Calculated properties

| Formula | Symmetry | System | Theory | Bader charge of the Ru atom in charge state +2 [e] | Bader charge of the Ru atom in charge state +1 [e] | Bader charge of the Ru atom in charge state 0 [e] | Bader charge of the Ru atom in charge state -1 [e] |
|---|---|---|---|---|---|---|---|
| ordered Mg0.5Zn0.5Se | P-4m2 | ruthenium in an interstitial position (Ru_{i}), ordered alloy | r2SCAN+rVV10 | 0.33 | 0.13 | -0.08 | -0.36 |